Calculated properties

With HSE, we obtain for CrTeBr (R3m) a hole mass (harmonic mean over directions) of 0.539 m_e and a largest spin moment on one atom of 3.443 μB.
With BEEF-vdW, we obtain for cubic NaPbRhH₆ (F4̄3m, cubic) (remark: doubtful) a hole mass (harmonic mean over directions) of 1.280 m_e.